amorphous InGaZnO4 with 6.9 OH per nm², surface Ga atom (bonded to 3 O, and to O of the adsorbate; 1.2 Å below the adsorbate-free surface's top heavy atom) beside intact adsorbed AlMe2(OiPr), coverage 0.86 per nm² | r2SCAN ΔSCF on r2SCAN+rVV10 geometries (remark: its lab check passed, but had no case like this; one small patch, and a learned potential made the glass; the surface is metastable, as it has a lower form; its calibration, in a metal, may not carry over; a bond of the surface opens) | core-level Ga 2p3/2 binding energy (from the vacuum level of the adsorbate-free surface, calibrated to one measured line) 1122.33 eV